[r2SCAN on HSE06 geometries] 2H-AlN, Hf_Al-Zr_Al, charge -1, spin 1/2, about Cs symmetry, nucleus: Al with 4 N at 1.83 to 1.90 Å, 3.22 Å from the atom with the most spin, mean of 2 alike (remark: the isotropic part lacks core polarization): isotropic hyperfine parameter a for ²⁷Al = 25.1 MHz, ²⁷Al dipolar hyperfine coupling b (A_∥ = a_iso + 2b) = 1.44 MHz